Simulation summary

With HSE06, we obtain for orthorhombic AlLaZn (Imm2, No. 44) (remark: doubtful: it includes the strain energy of another functional's geometry) a heat of formation of -0.50 eV per atom.

With r2SCAN, we obtain for rhombohedral CGe3Sn6 (R3m, No. 160) (external pressure of 1.5 GPa) a lowest zone-centre optic mode frequency (negative when imaginary) of 26.66 cm-1.

Calculations on Hg3In3As2PSe3 (Cm) (+4.5% biaxial strain in the (010) plane) with r2SCAN yield an atomic volume of 30.1 Å3/atom.

With PBEsol, we obtain for rhombohedral HgP2Rb4 (R-3m, No. 166) a lowest zone-centre optic mode frequency (negative when imaginary) of 39.17 cm-1.